DFT results

PBE+D4 run on GaN, slab model of the (110) surface, thickness: approx. 11 Å finished: electron affinity = 4.18 eV